Calculated properties

crystal & space group & theory & result \\
\hline
CuSe₂Cl & P2₁/c, no. 14 & r²SCAN+D4 & formation energy -0.37 eV/atom \\
Ag₂PdBr₂Cl₄ & Pnnm, no. 58 & r²SCAN & volume 24.7 Å³/atom \\